Computed values

## In3W5O15 (space group P4/mbm)
DFT (r2SCAN) results
net magnetization: 0.00 Bohr magnetons per atom

## calcite-type GaBO₃, temperature: 300
DFT (r2SCAN) results
r2SCAN BTE lattice thermal conductivity along c at 300 K: 17.54 W/(m·K)

## MgInAlO₄ (space group P2/m)
hybrid DFT (HSE06) results
calculated direct band gap: 4.45 eV

## VO₂Cl (space group Pnma)
hybrid DFT (HSE06) results
calculated band-gap energy: 3.38 eV

## NaCa2GdFe4Ti8O24 (space group Pmm2)
r²SCAN+U results
calculated band-gap energy: 1.39 eV

## (302) PSe surface (space group P2₁/c)
r²SCAN+rVV10 results
E_surf: 0.15 J m-2

## Al₂Ge₂O₇ (space group P1̄)
DD-r²SCANH with spin-orbit coupling results
DD-r²SCANH Eg(min. direct) − Eg(fundamental): 0.02 eV

## HgIn₂S₃I₂ (space group C2)
r²SCAN+rVV10 results
shear elastic modulus: 11 GPa
modulus of elasticity in tension: 29 GPa

## LiVCl6 (space group R-3)
r²SCAN+rVV10 results
shear elastic modulus: 16 GPa
modulus of elasticity in tension: 39 GPa

## ZrSn₂O₆ (space group Pmn2₁)
DFT (r2SCAN) results
lattice contribution to the thermal conductivity at 300 K, maximized over direction (Boltzmann equation, r2SCAN functional): 33.76 W/(m·K)

## CuSb2 (space group Fm-3m), (211) surface
r²SCAN+rVV10 results
work function: 4.43 eV

## HfTa₂O₇ (space group Pnna)
DFT (r2SCAN) results
bulk elastic modulus: 155 GPa

## HgNiO₂ (space group R3̄m), temperature: 300
Boltzmann equation in r²SCAN+U results
remark: without scattering by spins
orientation-averaged phonon thermal conductivity at T = 300 K from r²SCAN+U Boltzmann transport calculations: 21.42 W/(m·K)
lattice thermal conductivity along the least conductive direction at 300 K (r2SCAN+U): 17.28 W/(m·K)
lattice thermal conductivity anisotropy κ_max/κ_min at 300 K (r2SCAN+U): 1.7

## Pb₂FeTaO₆ (space group I4mm)
hybrid DFT (HSE06) results
remark: with spin-orbit coupling
E_compound − E_competing phases: 53 meV per atom

## LaOBr (space group P4/nmm)
a fit to the RPA's screening (on r²SCAN's bands) results
inverse screening length: 1.33 Å⁻¹

## LaZn₃Si (space group I4mm)
DFT (r2SCAN) results
bulk elastic modulus: 85 GPa